α-cristobalite SiO2(101) with 4.9 single silanols per nm², band of the Si-O stretch of O bonded to La and Si (the higher in wavenumber of 2 such; one mode per cell) at the reacting site before the step La-O-H* + HfCl4 → La-O-HfCl3* + HCl (earlier: LaCp3 binds at O-H and loses Cp as CpH, then H2O replaces the grafted group's Cp with OH, releasing CpH (twice)), 1.6 nm² cell | DFT-PBEsol (remark: such values missed their lab check in r2SCAN+rVV10; other bonds also changed, which the equation doesn't show) | ν̃_harm: 1061 cm-1